First-principles data

DFT-r2SCAN run on Ba₃Sc₂BiO₉ in P3̄m1, neutral scandium on the barium site (ScBa) (site 1 of 2), 30-atom cell, from the pure elements finished: formation energy = -1.7 eV
DFT-PBEsol run on CaMoSiO₅ in C2/c, neutral oxygen vacancy (VO) (site 3 of 3), 32-atom cell, from the pure elements finished: formation energy = 5.2 eV
SevenNet-l3i5 (machine-learned potential) run on In5GaP3As3 in Cm, neutral F interstitial, 36-atom cell, from the pure elements finished: formation energy = -2.6 eV
DFT (LDA) run on Mg₈SiGe₃ in Pm3̄m, neutral magnesium vacancy (VMg), 24-atom cell, from the pure elements (remark: doubtful) finished: formation energy = 1.9 eV
DFT-r2SCAN run on Ti₅CuAl₄ in P4/mmm, neutral copper on the titanium site (CuTi) (site 2 of 3), 40-atom cell, from the pure elements finished: formation energy = 0.8 eV
DFT-PBEsol run on Ag₄Al₅ in C2/m, neutral silver vacancy (VAg) (next to 4 Ag and 8 Al), 27-atom cell, Ag-rich finished: formation energy = 0.8 eV
DFT-PBEsol run on PtPdSi in P4/nmm, neutral palladium on the silicon site (PdSi), 24-atom cell, from the pure elements finished: formation energy = 2.6 eV
WC run on Ga₃AlP₃As in Pm, neutral gallium on the phosphorus site (GaP) (next to 2 Al and 2 Ga), 32-atom cell, from the pure elements (remark: doubtful: it includes the strain energy of another functional's geometry) finished: formation energy = 3.1 eV
GAM run on lambda-MnO₂, neutral oxygen vacancy (VO), 24-atom cell, O-rich (remark: not the ground state; doubtful: it includes the strain energy of another functional's geometry) finished: formation energy = 2.3 eV
DFT-PBEsol run on La₂Ir₃ZnGe₄ in C222, neutral lanthanum vacancy (VLa), 30-atom cell, from the pure elements finished: formation energy = 4.3 eV
AM05 run on Sr2Pt6BP in R-3m, neutral Sr vacancy, 30-atom cell, from the pure elements (remark: doubtful: it includes the strain energy of another functional's geometry) finished: formation energy = 4.0 eV
SevenNet-0+D3(BJ) (machine-learned potential) run on WSTe in P6̄m2, neutral tungsten vacancy (VW) (next to 6 S), 24-atom cell, from the pure elements finished: formation energy = 3.3 eV
r2SCAN+D3(BJ)-ATM run on MoIr6Rh in P-6m2, neutral B interstitial, 24-atom cell, from the pure elements finished: formation energy = 1.5 eV
DFT-PBEsol run on LaPdCd in P31m, neutral native palladium interstitial (Pdᵢ), 27-atom cell, from the pure elements finished: formation energy = 0.8 eV
DFT-HSE06 run on MgZn₅S₃Te₃ in P3m1, neutral tellurium vacancy (VTe) (site 2 of 3), 36-atom cell, from the pure elements (remark: doubtful: it includes the strain energy of another functional's geometry) finished: formation energy = 2.9 eV
PBEsol+D3(BJ) run on Ga4AlAs2Sb3 in Cm, neutral Ga vacancy (next to 1 As and 3 Sb), 30-atom cell, from the pure elements (remark: doubtful: it includes the strain energy of another functional's geometry) finished: formation energy = 2.4 eV